Q: What does r2SCAN give for Zn on the Mn site (next to 2 Ir and 10 Mn) in Mn5Ir [P-62m] (1 in 30)?
A: The electronic DOS in a window of about ±0.4 eV centered on the Fermi energy is 1.174 states/eV per atom.

Q: What does PBEsol give for Cu4MnTe4 [I-42m]?
A: The electronic DOS in a window of about ±0.4 eV centered on the Fermi energy is 0.428 states/eV per atom, the electron spin polarization in an energy window around EF is 36.32 % and the largest local spin magnetic moment μ_spin is 3.447 μB.

Task: estimate the HSE12s result for In on the Pb site (9-fold site) in Sr5Pb3F [Fmmm] (1 in 12).
Answer: electronic DOS in a window of about ±0.4 eV centered on the Fermi energy 0.493 states/eV per atom

Task: estimate the LDA result for the neutral Mg self-interstitial in Mg2Rh2Zn [P4/mbm] (40-atom cell).
Answer: electronic DOS in a window of about ±0.4 eV centered on the Fermi energy 0.387 states/eV per atom

Task: estimate the PBEsol result for a neutral Zn monovacancy in K2NiF4-type dipotassium tetrafluorozincate (35-atom cell, from the pure elements).
Answer: ΔEf 7.17 eV

Q: What does MACE-MPA-0 (machine-learned potential) give for a (11-20)-oriented surface of KTaO3 (potassium metatantalate) [R-3] (10.9 Å film)?
A: The E_surf is 0.42 J m-2.

Q: What does LDA give for the MgRh2Si(110) surface [Fm-3m] (6.3 Å film) (remark: doubtful: it includes the strain energy of another functional's geometry)?
A: The E_surf is 1.72 J m-2.

Task: estimate the PBEsol result for K2SBr3Cl3 [Fmm2].
Answer: average electronic part of the relative permittivity 4.569 and orientationally averaged refractive index in the long-wavelength limit 2.138

Q: What does OFR2 give for the neutral Pd self-interstitial in RhPd3Ge4 [Pm] (32-atom cell, from the pure elements) (remark: doubtful: it includes the strain energy of another functional's geometry)?
A: The ΔEf is 0.84 eV.

Task: estimate the r²SCAN+rVV10 result for Co on the Rh site (site 2 of 2) in Ru3Rh [P-6m2] (16.7% Co) (remark: doubtful).
Answer: net spin magnetisation per cell 1.753 μB

Task: estimate the HSE06 result for Sc2SbS [R3m].
Answer: electronic DOS in a window of about ±0.4 eV centered on the Fermi energy 0.460 states/eV per atom

Q: What does LDA give for a neutral Sn monovacancy in Y4SnPTe2 [P2/m] (32-atom cell, from the pure elements) (remark: doubtful: it includes the strain energy of another functional's geometry)?
A: The ΔEf is 2.83 eV.